Calculated properties

rev-vdW-DF2//r²SCAN+rVV10 run on initially bare bixbyite Y2O3(111), after replacing 4.6 O per nm² by 2 Br each, 1.94 nm² cell (remark: a rebuilt layer, which a real surface needn't reach) finished: vacuum-level shift ΔE_vac from the unmodified surface, with the slab-interior potential as reference = 1.34 eV
r²SCAN+rVV10 run on ethanol/Ni(100) adsorption system with a clean substrate surface, coverage 1.04 × 10¹⁴ cm⁻², molecular state finished: adsorbate charge state from Bader charge analysis (net charge, electron gain negative) = 0.02 e, change in surface work function due to the adsorbate = -1.17 eV, absolute net spin population of the adsorbate from Hirshfeld analysis = 0.00 μ_B
transition-state theory on RPBE//r²SCAN+rVV10 run on otherwise clean GaN(11-20), reaction N2H4(g) + H* → N2H3* + H2(g) (exchange with a surface group; the molecule's H atom bonds to the surface group's H atom, and the rest of the molecule stays on the surface) at a surface Ga atom, 1.14 nm² cell (remark: not checked against measurements) finished: log10 of the number of barrier crossings per second per free site from the gas at 1 Torr and 700 °C = -0.8, log10 of the number of barrier crossings per second per free site from the gas at 1 Torr and 900 °C = -0.4, log10 of the number of barrier crossings per second per free site from the gas at 1 Torr and 1100 °C = -0.1, log10 k for the surface reaction of the adsorbed reactant (k in s⁻¹, 700 °C) = 5.3, log10 k for the surface reaction of the adsorbed reactant (k in s⁻¹, 900 °C) = 6.6, log10 k for the surface reaction of the adsorbed reactant (k in s⁻¹, 1100 °C) = 7.5
HSE06-D3(BJ)//r²SCAN+rVV10 run on α-cristobalite SiO2(101) with 4.9 single silanols per nm², reaction O-H* + Ge2H6 → O-GeH3* + GeH4 (first ligand exchange; GeH3 = germyl), 1.63 nm² cell (remark: not checked against measurements) finished: reactant Ead (negative for exothermic adsorption) = -0.45 eV, overall reaction energy ΔE (isolated reactants → isolated products) = 0.00 eV, ΔE from infinitely separated reactants to infinitely separated products for the best of the sites tested = -0.06 eV, ΔE_rxn from separated reactants to products still adsorbed on the surface = -0.29 eV, gaseous product desorption energy = 0.29 eV
HSE06 on r²SCAN+rVV10 geometries run on layered hexagonal (held flat) AlN with Mg on 25% of the cation sites and V on 12.5% of the cation sites, stress-free, one quasi-random Al30Mg12V6N48 cell (remark: not checked against measurements) finished: relative energy with respect to the wurtzite phase = 79.6 meV per formula unit
r²SCAN+rVV10 run on AlN:Zn,Zr (8.33 and 8.33 cat%, respectively), layered hexagonal structure with the layers fixed flat, lattice-matched in plane to wurtzite (0001), biaxially strained by -3%, one SQS supercell (Al₄₀Zn₄Zr₄N₄₈) finished: mean Bader charge on Al atoms = 2.52 e, mean Bader charge on Zn atoms = 1.08 e, mean Bader charge on Zr atoms = 2.28 e, mean Bader charge on N atoms = -2.38 e
r²SCAN+rVV10 run on shorted metal-ferroelectric-metal structure of Pca2_1 Hf₀.₅Zr₀.₅O₂(001) with V(111) as top and bottom electrodes, 8 cation planes thick, ordered alloy, bcc V strained to fit the film, abrupt single-domain model, polarization counted from cubic fluorite, at the interface that the polarization points away from (remark: not checked against measurements; an electrode reconstructed) finished: N_contacts/A for O(film)–V(electrode) = 21.5 per nm², closest O(film)···V(electrode) contact = 1.92 angstrom, avg. contact length, film O to electrode V = 2.06 angstrom, N_contacts/A for Hf(film)–V(electrode) = 16.4 per nm², closest Hf(film)···V(electrode) contact = 2.90 angstrom, avg. contact length, film Hf to electrode V = 3.39 angstrom
PBEsol ΔSCF on HSE06 geometries run on pseudomorphic Si₀.₅Ge₀.₅ layer on the Si(001) substrate, Ge atom (bonded to 2 Si at 2.40 to 2.41 Å and 2 Ge at 2.43 to 2.44 Å; 3.9 Å from the defect's centre; 4.9 Å into the Si0.5Ge0.5 from the interface) at a Si vacancy (charge -1; spin moment 1 μB; 2.1 Å into the Si0.5Ge0.5 from the interface) in a stack (remark: atoms' shifts narrowly missed their lab check; one small model of the interface; the mean of any spin-split line) finished: ΔEB(Ge 2p) relative to the same atom in the defect-free system = -0.29 eV
optB88-vdW//rev-vdW-DF2 run on reaction Sc(N(CH3)2)3* → Sc(CH3NCH2)(N(CH3)2)2* + H* on Al/Sc-terminated Al3Sc(111) precovered with 3.4 CH3CH(CH2)CH3 per nm², simulation cell of 2.03 nm² in the surface plane (remark: the same calculation in rev-vdW-DF2 missed its lab check on clean surfaces' barriers; it binds differently on the clean surface) finished: change in transition-state energy from the clean surface, with both energies relative to the gas = 2.57 eV
PBE0-D3(BJ) on r²SCAN+rVV10 geometries run on a-Hf₂Si₂O₅N₂, reaction Si-N + H2 → Si-H + H-N of one molecule with one Si-N bond, at one 1.74 Å bond picked as typical, with the attacked Si bonded to 1 O and 3 N, and the leaving N to 2 Si and 1 Hf at angles of 91° and 138° to the bond (remark: barely checked against measurements; a learned potential made the glass; other bonds change too; probably about 0.2 eV too low, to judge by coupled cluster on molecules; the search is unsure in glasses with a metal; the attacked bond doesn't fully break) finished: energy of the activated complex relative to the free gas and the bare glass = 2.57 eV, transition-state energy above the molecule's lowest state beside the bond = 2.83 eV
HSE run on F occupying the oxygen site in amorphous 3:2:1 In-Ga-Zn oxide (remark: a learned potential made the glass; not checked against measurements; a lower hop is often missed; one hop doesn't show how mobile it is) finished: σ(Ea) over sites, lowest single hop of F, q = +1 = 0.51 eV
HSE06 ΔSCF on r²SCAN geometries run on In-Ga-O in the amorphous phase (In:Ga at. ratio 3:1), In atom (with a share of the trapped electrons; neighbours O at 2.18, 2.22, 2.24 and 2.26 Å; nearest metal In at 2.94 Å; 1.61 Å from the defect) at an O vacancy (charge 0; the missing O was bonded to 3 In; nearest metals In at 1.6 Å, In at 1.8 Å, In at 2.3 Å, Ga at 3.6 Å and In at 3.8 Å) (remark: not checked against measurements; a learned potential made the glass) finished: XPS chemical shift ΔEb of the In 3d level relative to its mean in the defect-free film = -0.26 eV